Calculated properties

With r2SCAN, we obtain for Ga1 O3 Si1 (I4_1/a) a V/N of 15.7 Å³/atom. Calculations on Bi4Se3S3 (Pmc21) with r2SCAN+D4 yield a net magnetization of 0.00 Bohr magnetons per atom. Calculations on Ba4Au7AlF32 (P1) with r2SCAN yield an incompressibility of 28 GPa. With r2SCAN, we obtain for an isolated Pb impurity in C49 TiSi2 (Cmcm) an E_sol(Pb) of 2.50 eV, a solution energy of Pb referenced to its chemical potential at saturation of 2.50 eV and a ΔV_rel(Pb) of 14.0 Å^3.